Simulation summary

With r2SCAN+D4, we obtain for SrMg$_{2}$P$_{2}$O$_{8}$ (space group R$\bar{3}$, No. 148) (lattice parameters set to BaMg$_{2}$P$_{2}$O$_{8}$ values) a lowest optical phonon at the zone centre (negative if imaginary) of 47.96 cm⁻¹, a mean electronic relative permittivity of 2.658, a long-wavelength refractive index (mean over directions) of 1.630 and a birefringence (extraordinary less ordinary index) of 0.000. With GGA-PBEsol, we obtain for Ti$_{2}$V$_{3}$Cu (space group R$\bar{3}$m, No. 166) a lowest optical phonon at the zone centre (negative if imaginary) of 115.7 cm⁻¹.